DFT results

GGA-PBEsol run on LaGa6Pd (space group #123) finished: phonon-limited resistivity at 300 K = 22.1 μΩ cm
r²SCAN run on Mg4HfSiO8 (space group F-43m) finished: volume = 10.5 Å³/atom